| Formula | Space group | Theory | Remark | Formation energy [eV atom⁻¹] |
|---|---|---|---|---|
| Ba3Mg3Au6Zn2Cd | C2 | r2SCAN meta-GGA | - | -0.61 |
| Pb6STe2Se3 | C2/m | r2SCAN meta-GGA | - | -0.61 |
| Ta3NbPt8 | Immm | HSE06 hybrid DFT | doubtful: it includes the strain energy of another functional's geometry | -0.92 |
| TiTa2W2Mo4 | C2/m | PET-MAD-S 1.6 (machine-learned potential) | - | -0.13 |
| Sr2HgAsSb | Cmc2_1 | r2SCAN meta-GGA | - | -1.02 |
| CaGa4 | I4/mmm | r²SCAN+D3(BJ)-ATM | doubtful: it includes the strain energy of another functional's geometry | -0.43 |
| TiCrAlC | P-6m2 | DFT (PBEsol) | - | -0.49 |
| TiNb | P4/mmm | r2SCAN meta-GGA | - | 0.09 |